| Crystal | System | Method | Remark | Relative energy E_rel with the polar configuration as reference [meV per 4-atom cell] |
|---|---|---|---|---|
| an SnS-type monolayer of SnTe | at +1% biaxial strain, in a form with no polar shift, on the polar form's lattice | r²SCAN+rVV10 | not checked against measurements | 28.89 |
| an SnS-type monolayer of SnS | at -2% strain along the armchair axis with the other axis held, in a form with no polar shift, on the polar form's lattice | LDA | not checked against measurements; it has no polar well | 0.00 |